Computed values

When orthorhombic Ti₃Nb₂Ir (space group Cmmm, No. 65) is calculated with r2SCAN, the absorptive part of the interband relative permittivity at 3 eV is 18 and the absorptive part of the interband relative permittivity at 5 eV is 11. When Chevrel-phase Mo₃Se₄ is calculated with r2SCAN, the C11 is 60.8 GPa, the C12 is 8.3 GPa, the C13 is 22.3 GPa, the C33 is 59.6 GPa, the C44 is 32.5 GPa and the C14 is 19.9 GPa. We ran r2SCAN on Rb2BaOsO6 (space group R-3) and found that its band gap E_g neglecting spin-orbit coupling (r2SCAN) is 1.34 eV. When orthorhombic Ca₃Zn₄Ge₄ (space group Immm, No. 71) is calculated with r2SCAN, the intensity reflection coefficient at 450 nm is 53 %, the intensity reflection coefficient at 550 nm is 48 %, the intensity reflection coefficient at 633 nm is 43 % and the intensity reflection coefficient at 650 nm is 42 %. When trigonal SrPdSbO₆ (space group P312, No. 149) is calculated with r2SCAN, the nearest-neighbour Pd–O distance is 1.98 Å, the nearest-neighbour Sb–O distance is 1.99 Å and the nearest-neighbour Sr–O distance is 2.52 Å. We ran r2SCAN+U shifted to the HSE06 gap on monoclinic K₂PbUBr₈ (space group P2/m, No. 10) and found that its refractive index n (λ → ∞) is 1.77, its high-frequency dielectric constant is 3.15, its RI at 589 nm is 1.82, its zero-frequency electronic birefringence Δn(0) is 0.095, its 589 nm birefringence is 0.107 and its photon energy hν at the 1 per micron onset of direct absorption is 3.25 eV. When trigonal Ba₃Ca₂Au₄Zn₂ (space group P3̄m1, No. 164) is calculated with r2SCAN, the Fermi-level density of states g(E_F) in the presence of SOC is 0.50 per eV per atom. We ran r2SCAN on C15 YbNi₂ and found that its modulus of elasticity in shear is 53.6 GPa, its Young's modulus (Y) is 140 GPa, its Poisson's ratio is 0.30, its ρ_calc is 11 g/cm3, its bulk modulus (K) is 119 GPa and its A_U is 0.21.